Calculated properties

1. monoclinic Al4GaInP2As4 (Cm), using the InGaAl4P2Sb4 cell parameters: GGA-PBEsol min. optical phonon freq. at Γ (imag. as negative) 71.46 1/cm
2. tetragonal Li2Rb2OBr2 (I4/mmm): GGA-PBEsol enthalpy of formation -1.58 eV/atom
3. AgGaSnS4 (I-4): r²SCAN enthalpy of formation -0.57 eV/atom
4. rhombohedral LaFClI (R3m): r2SCAN+D3(BJ) volume 27.7 Å³ per atom